{"formula": "Ca(BrO3)2·H2O", "sg": "P21/c", "xc": "r²SCAN", "bulk modulus [GPa]": 32}